Calculated properties

When Pb3W on amorphous HfSiO4 is calculated with r2SCAN with HSE06 band edges (remark: a learned potential made the glass; doubtful), the hole barrier is 4.58 eV.

We ran r2SCAN+rVV10 with HSE06 band edges on Bi2Se3 (0001) (R-3m) with a PtCoO2 (0001) (R-3m) overlayer (remark: this method failed a lab check: a barrier's change between two metals on one substrate) and found that its hole barrier is 1.07 eV.

We ran r2SCAN with HSE06 band edges on Pt3Hf on amorphous ZrO2 (remark: a learned potential made the glass; doubtful) and found that its hole barrier is 3.27 eV.

When Fm-3m Al(111) on Pnma BiF3(100) is calculated with r2SCAN+rVV10 with HSE06 band edges (remark: this method failed a lab check: a barrier's change between two metals on one substrate), the hole barrier is 4.40 eV.

We ran r2SCAN with HSE06 band edges on the IrSr/a-HfO2 interface (remark: a learned potential made the glass; doubtful) and found that its hole barrier is 4.56 eV.

When CoIr on amorphous HfO2 is calculated with r2SCAN with HSE06 band edges (remark: a learned potential made the glass; doubtful), the hole barrier is 3.27 eV.

We ran r2SCAN+rVV10 with HSE06 band edges on Bi2OS2 (001) (P4/nmm) with a FePt (001) (P4/mmm) overlayer (remark: this method failed a lab check: a barrier's change between two metals on one substrate) and found that its hole barrier is 1.68 eV.

We ran r2SCAN with hybrid band edges on the GaN/a-Ca0.6Zr0.4O1.4 interface (remark: a learned potential made the glass) and found that its hole barrier is 0.753 eV.